Simulation summary

At the r²SCAN+U shifted to the HSE06 gap level, UCs₂SBr₅ (space group I4mm) shows a RI (long-wavelength limit) of 1.88, an electronic contribution to the dielectric constant of 3.53, a refractive index n (λ = 589 nm) of 1.96, a long-wavelength birefringence of 0.111, a double refraction for 589 nm light of 0.147 and a reciprocal dispersive power of 13. At the r2SCAN level, LaPdO3 (space group R-3c) shows a per-atom electron population of the occupied La(5d) states of 1.1, a centroid of the occupied La 5d PDOS (EF = 0) of -4.20 eV, a per-atom electron population of the occupied La(4f) states of 0.2, a centroid of the occupied La 4f PDOS (EF = 0) of -3.33 eV, a per-atom electron population of the occupied Pd(4d) states of 8.2 and a centroid of the occupied Pd 4d PDOS (EF = 0) of -3.77 eV.